First-principles data

## VRbN2 [I-42d]
SevenNet-0 (machine-learned potential) results
remark: doubtful
average volume per atom: 18.0 A^3/atom

## kesterite-type CuLi2PS4
PBEsol results
average volume per atom: 18.3 A^3/atom